amorphous HfO2 with 6.7 OH per nm², reaction O-H* + Hf(NMe2)4 → O-Hf(NMe2)3* + HNMe2 (Hf(NMe2)4 = tetrakis(dimethylamido)hafnium) at a full inhibitor layer of 1,3-dimethylimidazol-2-ylidene (bound by IMe + H* → C5H9N2*; 0.8 per nm²), 1.19 nm² cell; rev-vdW-DF2//r2SCAN+rVV10 (remark: not checked against measurements; one patch of a glass that a learned potential made); E<sub>TS</sub> relative to the separated reactants: -1.60 eV; inhibitor-induced shift in transition-state energy (inhibited minus uninhibited surface, each at its best site): 0.07 eV; reaction energy to the adsorbed products, relative to the separated reactants: -2.88 eV; energy of the separated products relative to the separated reactants: -1.90 eV
Si<sub>2</sub>H<sub>6</sub> on α-quartz SiO<sub>2</sub>(0001) with 9.7 geminal silanols per nm², not dissociated, surface concentration 0.70E14 cm-2; r2SCAN+rVV10; closest nonbonded contact between adsorbate Si and surface O: 3.30 Å; largest-magnitude change in Si-Si bond length on adsorption (signed): 0.004 Å; maximum change in Si–H bond length upon adsorption: -0.001 Å
amorphous Si2N2O, reaction Si-N + HBr → Si-Br + H-N of one molecule with one Si-N bond, at one 1.87 Å bond picked for a low product, with the attacked Si bonded to 1 O and 3 N, and the leaving N to 3 Si at angles of 89° and 153° to the bond; PBE0-D3(BJ) on r2SCAN+rVV10 geometries (remark: the same calculation in r2SCAN+rVV10 missed its lab check on reaction energies; a learned potential made the glass); reaction energy relative to the gas-phase molecule and the pristine glass (negative = exothermic): -1.22 eV
amorphous InGaZnO4, O atom (bonded to 3 In; 3.03 Å from the defect) at an O vacancy holding one H (charge +1; as H on metal; the missing O was bonded to 2 Ga and 1 Zn; nearest metals Ga at 1.8 Å, Zn at 2.0 Å, Ga at 2.8 Å, In at 2.9 Å and In at 3.4 Å); LAK on r2SCAN geometries (remark: such values missed their lab check; a learned potential made the glass; includes a lasting rearrangement of the glass); electric quadrupole coupling constant C_Q of the O-17 nucleus: 5.59 MHz
amorphous indium gallium oxide (In:Ga = 1:5) with self-trapped holes forming a peroxide defect of charge +2, within a few Å of a VBM O site, initial bond lengths: O–Ga 1.81 and 1.98 Å, O–In 2.07 Å; HSE06 (relaxed in HSE06) (remark: a learned potential made the glass; not checked against measurements, and a related check on crystals missed; one site in one model); effective correlation energy U_eff: -0.31 eV
Si(100)-(2×1):H,OH with one of each on every dimer and all OH along the same edge of the row, C atom (in C5H2F6O2; bonded to 2 C and O) of reacted hexafluoroacetylacetone (enol) (inserted into a surface Si-Si bond), surface coverage 0.85 nm⁻²; r2SCAN ΔSCF on r2SCAN+rVV10 geometries (remark: not checked against measurements; other products may be lower); initial-state part of the C 1s shift (relative to C bonded to O and 2 C in gaseous Hhfac, 1.23, 1.43 and 1.54 Å from its heavy neighbours): -1.37 eV
fluorinated wurtzite ZnO (10-10) surface with an F coverage of 11.9 nm⁻², reaction Zn(dmae)* + F* + Hdmae(g) → Zn(dmae)2* + HF(g) (dmae = 2-dimethylaminoethoxide) at a top Zn atom (originally bonded to 4 F and 1 O), 1.34 nm^2 surface supercell; ωB97M-V//r2SCAN+rVV10 (remark: not checked against measurements; the surface is metastable, as it has a lower form); ligand-uptake reaction energy: -0.33 eV
wurtzite-type GaN with magnesium substituted on 25% and tungsten on 8.33% of the cation sites, σ = 0, single SQS configuration, Ga<sub>32</sub>Mg<sub>12</sub>W<sub>4</sub>N<sub>48</sub>; r2SCAN+rVV10; density ρ: 5.698 g/cc; ω<sub>eff</sub>,⊥ of the polar phonons (⊥ c): 486 cm^-1; effective polar phonon frequency along the c axis: 471 cm^-1